Simulation summary

InAsO3 in R3m / r2SCAN / shear modulus of elasticity: 25 GPa / Young modulus: 69 GPa
Li5Sr3Ag2 in P4/mbm / r2SCAN / shear modulus of elasticity: 10 GPa / Young modulus: 25 GPa